* reaction of [Ge(OH)4] with H⁺ and Cl⁻ in water to give [GeCl(OH)3] and H2O: DLPNO-CCSD(T)/CBS//B3LYP-D4 plus ωB97M-V/SMD solvation with no outer waters and a literature proton hydration energy (remark: not checked against measurements, and ωB97M-V/SMD's mean absolute error on binding constants is 8.1 log units) log10 of the equilibrium constant at 25 °C 5.8
* complexation of aqueous Zr(OH)4(H2O)2 by C2H6O2 to form Zr(C2H5O2)(OH)3(H2O) plus 2 H2O, ligand, in any protonation state: ethylene glycol: PBE0-D3(BJ)/SMD//B3LYP-D4 with 12 explicit outer waters (remark: not checked against measurements, and ωB97M-V/SMD's mean absolute error on binding constants is 1.8 log units) log10 of the equilibrium constant at 25 °C 2.3
* ligand exchange between [TeO(HO2)2(OH)3]⁻ and H2O2 yielding [TeO(HO2)3(OH)2]⁻ and H2O in aqueous solution, ligand, in any protonation state: peroxide: r2SCAN-D4/SMD//B3LYP-D4 with 12 explicit outer waters (remark: not checked against measurements, and ωB97M-V/SMD's mean absolute error on binding constants is 1.8 log units) log10 of the equilibrium constant at 25 °C -3.8
* the aqueous equilibrium [PtCl3(OH)(H2O)2] + Cl⁻ + H⁺ ⇌ [PtCl4(H2O)2] + H2O: r2SCAN-D4/SMD//B3LYP-D4 with no outer waters and a literature proton hydration energy (remark: not checked against measurements, and ωB97M-V/SMD's mean absolute error on binding constants is 8.1 log units) log10 of the equilibrium constant at 25 °C 10.6
* ligand exchange between [B(OH)4]⁻ and H2O2 yielding [B(HO2)(OH)3]⁻ and H2O in aqueous solution, ligand, in any protonation state: peroxide: ωB97M-V/SMD//B3LYP-D4 with 12 explicit outer waters (remark: not checked against measurements, and ωB97M-V/SMD's mean absolute error on binding constants is 1.8 log units) log10 of the equilibrium constant at 25 °C 0.5, standard Gibbs energy of reaction at 25 °C -2.9 kJ/mol
* [Ge(OH)6]²⁻(aq) + C2H4O2(aq) ⇌ [Ge(C2H3O2)(OH)5]²⁻(aq) + H2O, ligand, in any protonation state: acetate: ωB97M-V/SMD//B3LYP-D4 with 12 explicit outer waters plus a DLPNO-CCSD(T) correction found without them (remark: not checked against measurements, and ωB97M-V/SMD's mean absolute error on binding constants is 1.8 log units) log10 of the equilibrium constant at 25 °C 6.1
* the aqueous equilibrium [TaO(OH)3(H2O)2] + HF ⇌ [TaF(OH)4(H2O)] + H2O: PBE0-D3(BJ)/SMD//B3LYP-D4 with no outer waters (remark: not checked against measurements, and ωB97M-V/SMD's mean absolute error on binding constants is 8.1 log units) log10 of the equilibrium constant at 25 °C 10.5
* [HfF5(OH)]²⁻(aq) + HF(aq) ⇌ [HfF6]²⁻(aq) + H2O: LC-ωPBE-D3(BJ)/SMD//B3LYP-D4 with no outer waters (remark: not checked against measurements, and ωB97M-V/SMD's mean absolute error on binding constants is 8.1 log units) log10 of the equilibrium constant at 25 °C 12.0